Calculated properties

crystal, space group, system, theory, remark, result
Ga5P3Sb2, R3m, "under biaxial strain of +3% in the (11-20) plane, other dimensions fixed", PET-OMat-S (machine-learned potential), -, lowest zone-centre optic mode frequency (negative when imaginary) 37.58 cm-1
YCoAl5, P4/mmm, -, r2SCAN, -, cell volume per atom 17.1 Å^3/atom
Hg4MgSe4Te, Imm2, -, HSE06, -, calculated minimum direct energy gap 0.302 eV
Zn2SnSe4, I-42m, -, PBEsol, -, directionally averaged hole effective mass (harmonic mean) 0.241 m_0; arithmetic mean of the Voigt and Reuss shear moduli 21.25 GPa; aggregate Young's modulus Y (VRH) 53.19 GPa; elastic modulus C11 50.68 GPa; elastic modulus C12 24.35 GPa; elastic modulus C13 28.65 GPa
Be4SiGe, R-3m, -, PET-OMAD-S (machine-learned potential), -, lowest zone-centre optic mode frequency (negative when imaginary) -105.4 cm-1
sodium copper carbide NaCuC2, P4/mmm, +2% biaxial strain parallel to (110), vdW-DF-cx, -, cell volume per atom 17.8 Å^3/atom
mercury zinc telluride HgZn4Te5, P3m1, -, LDA, doubtful: it includes the strain energy of another functional's geometry, E_f -0.31 eV per atom
B4AlSb3As2, Imm2, uniaxial strain ∥ [001]: +0.75%, r2SCAN, -, "N(E) within ~0.2 eV of E_F 0.062 states/eV per atom; elastic strain energy 0.448 meV/atom; σ (uniaxial, tension positive) 1.086 GPa"